{"compound": "La3Rh7Pt2", "space_group": "#166", "method": "DFT-r2SCAN", "R(450 nm) [%]": 57, "R(550 nm) [%]": 60, "R(633 nm) [%]": 64, "R(650 nm) [%]": 64}
{"compound": "BaErMn2O5", "space_group": "#129", "method": "r2SCAN+U", "N_5d(EF) of Ba in states/(eV·Ba atom)": 0.001, "N_5d(EF) of Er in states/(eV·Er atom)": 0.005, "N_3d(EF) of Mn in states/(eV·Mn atom)": 0.17, "N_2p(EF) of O in states/(eV·O atom)": 0.046}
{"compound": "Na3Mn2CrS6", "space_group": "#12", "method": "DFT-HSE06", "calculated band-gap energy [eV]": 0.9}
{"compound": "HoPdBi", "space_group": "#216", "method": "DFT-r2SCAN", "stiffness matrix element C11 [GPa]": 142, "stiffness matrix element C12 [GPa]": 63.1, "stiffness matrix element C44 [GPa]": 45.2}